DFT results

CaRu3O12 (calcium ruthenium oxide) (R3c) | r²SCAN | J_s 0.078 T | P(E_F) 100 %
V-Ru-Pt compound V4Ru3Pt2 (C2/m) | r²SCAN | J_s 0.20 T | P(E_F) 22 %